First-principles data

compound  symmetry  case  method  remark  result  lab value
orthorhombic germanium monosulfide  Pnma, #62  [010]–[100] shear strain: +1.5%  HSE06  -  calculated band-gap energy 1.7 eV  unstrained GeS (Pnma): band gap 1.8 eV (300 K)
TaNb3Ni2  Amm2  -1.6% biaxial strain in the (100) plane  PET-MAD-S 1.6 (machine-learned potential)  -  lowest Γ-point phonon frequency excluding acoustic modes (imaginary reported as negative) 104.5 1/cm  -
InMgNi  I4mm, #107  -  r2SCAN+rVV10  doubtful: it includes the strain energy of another functional's geometry  ΔE_f -0.1 eV atom⁻¹  -
TiCuAl  P63/mmc  -  PBEsol+SOC  -  density of states within about 0.2 eV of the Fermi energy 0.968 states/eV per atom  -
NbNiSn  F-43m, #216  -  LDA  -  V/N 17 Å³/atom  -
Cd4Mg2S3Se3  Cm, #8  -  PBEsol  -  polycrystalline transverse sound velocity 2.579 km s⁻¹; Θ_D (elastic) 313.4 K  -
O7Sc2Ti2  C2/m, #12  -  PET-OMAD-S (machine-learned potential)  -  V/N 13 Å³/atom  -
AlCdGaNa2O8Zn3  P1, #1  -  MACE-MPA-0 (machine-learned potential)  -  bulk modulus 98 GPa  -
Sc2CH2  P-3m1, #164  (0001)-plane biaxial strain: +1%  HSE06  -  density of states within about 0.2 eV of the Fermi energy 0.085 states/eV per atom; energy relative to the unstrained structure 1.979 meV/atom; mean in-plane stress σ_∥ (positive = tensile) 2.900 GPa  -
lutetium titanate  C2/m, #12  +1.5% uniaxial strain parallel to [001]  r2SCAN  -  energy relative to the unstrained structure 1.287 meV/atom; σ (uniaxial, tension positive) 1.953 GPa  -
GePb5Se6  C2/m, #12  -  PBEsol  -  V/N 27 Å³/atom  -
CdHgTe4Zn2  R3m, #160  -  r2SCAN  -  ΔE_f -0.4 eV atom⁻¹  -
AtH2Na3  I4/mmm, #139  (001)-plane biaxial strain: -2%  HSE06  -  calculated band-gap energy 4.3 eV  -
Ba2CaMgC4O12  Pm  -  PBEsol  -  ΔE_f -2.3 eV atom⁻¹  -
β-SeO2  Pmc21  +0.8% biaxial strain in the (001) plane  HSE06+D3(BJ)  -  calculated smallest valence-to-conduction band gap at the same k-point 5.523 eV; energy relative to the unstrained structure 0.541 meV/atom; mean in-plane stress σ_∥ (positive = tensile) 0.768 GPa  -
NbFeNiIn  Imm2  -  PBEsol  -  density of states within about 0.4 eV of the Fermi energy 0.739 states/eV per atom; spin polarisation in the vicinity of the Fermi level -5.99 %; highest zone-center phonon frequency of the computed cell 235.8 1/cm; maximum atom-resolved spin moment 1.390 μ_B  -